DFT results

crystal, space group, system, functional, result
Bi2NiPt(11-20) surface, #164, 4.3 Å film, r2SCAN, mean NN distance 2.599 angstrom; film thickness measured between the outermost atomic centers 2.632 angstrom; minimum nearest-neighbour distance 2.577 angstrom
GdPtP, -, "(11-20) film, about 10 Å thick, with Y for the outermost Gd", PBEsol, mean NN distance 2.544 angstrom; distance between the outermost atomic planes 8.452 angstrom; nearest-neighbor distance between a substituted site and the rest of the film 2.911 angstrom